Computed values

Calculations on Sn2GeS2Se4 [Cm] with PBE+D3(BJ) yield an average interlayer distance d of 5.889 Å. With GGA-PBEsol, we obtain for TiSi(010) [Cmmm, No. 65] (22.7 Å film) a workfunction of 3.7 eV. With PW91, we obtain for the (110) surface of PbBi [P4/mmm] (7.5 Å film) (remark: doubtful: it includes the strain energy of another functional's geometry) a surface energy γ of 0.4 J m⁻². With GGA-PBEsol, we obtain for In3Al2NAs4(010) [R3m, No. 160] (8.1 Å film) an ionization energy of 5.2 eV. Calculations on an atomically thin sheet of NbSTe [R3m, No. 160] (3 layers) with PBE+D3(BJ) (remark: doubtful) yield a workfunction of 5.2 eV. With HSEsol, we obtain for the (11-20) surface of CdHgSSe [P3m1] (4.3 Å film) a computed minimum direct energy gap of 2.657 eV. With DFT-LDA, we obtain for RhGe(11-20) [P63mc, No. 186] (7.4 Å film) a workfunction of 4.7 eV. Calculations on Cd(Al) in Li3Al2 [R-3m, No. 166] (under +1% of biaxial strain in the (0001) plane ({111} on the underlying cubic axes), 1 in 14) with GGA-PBEsol yield an average DOS within approximately ±0.4 eV of the Fermi level of 0.210 states/eV per atom. With GGA-PBEsol, we obtain for LiSc [P4/mmm] an average DOS within approximately ±0.2 eV of the Fermi level of 1.160 states/eV per atom and an average electron speed at the Fermi level of 2.843 10⁵ m/s. With r²SCAN, we obtain for GeSi2C2Sn(010) [Cm, No. 8] (3.4 Å film) a surface energy γ of 0.9 J m⁻². Calculations on the (110) facet of sinoite (Si2N2O) (9.4 Å film) with GGA-PBEsol yield an average nearest-neighbor distance of 1.655 Å, a slab thickness d between the centres of the outermost atoms of 7.819 Å and a shortest nearest-neighbor distance of 1.607 Å. Calculations on the (10-10) surface of WMoC2 [P-3m1] (7.6 Å film) with GGA-PBE yield a workfunction of 4.7 eV.